Computed values

We ran rev-vdW-DF2 on HF(ads) → F(ads) + H(ads) on Al/Ir-terminated IrAl(110) with a preadsorbed F coverage of 11.7 nm⁻² (1.02 nm² surface supercell) (remark: the layer has a lower arrangement that the search missed; the surface itself rearranges; counts from the reactant's rearranged layer; the top may be too high, as its layer is in a higher form than the reactant's; may include a further rebuilding of the surface) and found that its transition-state F–H bond length for the bond being broken is 1.11 Å, its modulus of the imaginary harmonic frequency of the transition structure on a rigid slab is 514 cm⁻¹, its q_Bader(ads) at the TS is -0.28 e and its change in forward activation energy on including zero-point energy is -0.14 eV.